First-principles data

With r2SCAN on r2SCAN+rVV10 geometries, we obtain for a surface Ir atom (bonded to 9 Ir, and to Hf of the adsorbate; level with the adsorbate-free surface's top heavy atom; one of 2 alike) beside intact adsorbed Hf(NMe2)4 on pristine Ir(111) (θ = 0.98 nm⁻²) a ground-state Bader charge of Ir of -0.31 e and a QTAIM charge of Ir in the presence of the core hole, including the hole's charge of -0.44 e.